{"formula": "TlBaO6I", "sg": "#149", "case": "F-for-O substitution (F_O), 1 in 18", "xc": "r2SCAN meta-GGA", "total spin magnetic moment of the cell [μ_B]": 1, "maximum spin magnetic moment on a single atom [μ_B]": 0.227}